Pt6AuGa (space group P4/mmm) / DFT (r2SCAN) / ρλ figure of merit along the worst transport axis 7.57 ×10⁻¹⁶ Ω m²
NdNi₄Si (space group Cmmm) / DFT (r2SCAN) / real part of the dielectric function at 633 nm -8.0 / imaginary relative permittivity (2nk) at 633 nm 17
La₂NiPd₃Sb₄ (space group P4̄m2) / DFT (r2SCAN) / plasma energy 3.68 eV / rms Fermi velocity ⟨v_F²⟩^(1/2) 5.55 ×10⁵ m/s / electrical resistivity times electron MFP 21.4 ×10⁻¹⁶ Ω m² / lowest free-carrier plasma energy 2.82 eV / ħω_p (max) 4.04 eV / resistivity–mean free path product along the best axis 17.7 ×10⁻¹⁶ Ω m²
La₄Ti₃O₈S₄ (space group C2) / r2SCAN shifted to the HSE06 gap / principal index of refraction at λ = 589 nm with vibration direction 7° from c 2.46 / n (E ∥ b, λ = 589 nm) 2.55 / refractive index (589 nm, nearly ⊥ bc plane) 2.62
Ba₈NiAg₂ (space group C2/m) / r2SCAN+rVV10 / local magnetic moment on Ni 0.05 μ_B
Ho₄Zn₅Ge₆ (space group Cmc2₁) / DFT (r2SCAN) / mean atoms-in-molecules (AIM) charge on Ho 1.57 e / mean atoms-in-molecules (AIM) charge on Zn 0.12 e / mean atoms-in-molecules (AIM) charge on Ge -1.15 e
TmAlGe (space group Cmcm) / DFT (r2SCAN) / interband imaginary permittivity ε″ at 0.5 eV 21 / interband imaginary permittivity ε″ at 0.75 eV 20 / interband imaginary permittivity ε″ at 1 eV 29 / interband imaginary permittivity ε″ at 1.25 eV 25 / interband imaginary permittivity ε″ at 1.5 eV 21 / interband imaginary permittivity ε″ at 2 eV 24
SbOF₃ (space group P1̄) / r2SCAN+rVV10 shifted to the HSE06 gap / direct absorption edge (α = 1 μm⁻¹) 5.09 eV / calculated absorption onset relative to the band gap 0.19 eV / direct absorption edge (α = 10 μm⁻¹) 5.78 eV / direct absorption coefficient at 589 nm 0.00 per μm / theoretical maximum power conversion efficiency of a 0.5 μm thick solar cell from direct absorption 0.0 %
EuAg₅ (space group P6/mmm) / DFT (r2SCAN) / N(EF) 0.48 per eV per atom
V2MoFe (space group P4/mmm) / DFT (r2SCAN) / occupation n_3d per V atom 3.9 / V 3d-band center vs. EF (occupied states) -2.00 eV / occupation n_4d per Mo atom 5.5 / Mo 4d-band center vs. EF (occupied states) -2.46 eV / occupation n_3d per Fe atom 6.7 / Fe 3d-band center vs. EF (occupied states) -2.77 eV
NbW₃Mo₆ (space group P2₁/m) / DFT (r2SCAN) / ρλ figure of merit along the worst transport axis 8.74 ×10⁻¹⁶ Ω m²
Ir₆InB₅ (space group C2/m) / DFT (r2SCAN) / real part of the dielectric function at 633 nm 5.8 / imaginary relative permittivity (2nk) at 633 nm 21
Li2TlReBr8 (space group P-1) / hybrid DFT (HSE06) / calculated direct band gap 0.67 eV
Ag2Se (space group P4/nmm) / r2SCAN+rVV10 / first-order pressure coefficient of the electronic gap -203 meV/GPa / calculated dE_g/d ln V 6.39 eV / calculated change in the smallest direct energy gap per unit volumetric strain 6.40 eV / incompressibility K 31.5 GPa
NbMnP (space group P6̄2m) / DFT (r2SCAN) / real part of the dielectric function at 633 nm 1.7 / imaginary relative permittivity (2nk) at 633 nm 26
CsNaWF₆ (space group P3̄1c) / hybrid DFT (HSE06) / calculated bandgap 2.08 eV